Simulation summary

* C20H14F4I2N4O2 (No. 2): r2SCAN+SOC valence-band spin splitting Δv 0.00 meV, valence-band linear Rashba/Dresselhaus spin-splitting coefficient 0.00 eV Å, conduction-electron spin splitting 0.00 meV, spin-splitting strength α in the conduction band 0.00 eV Å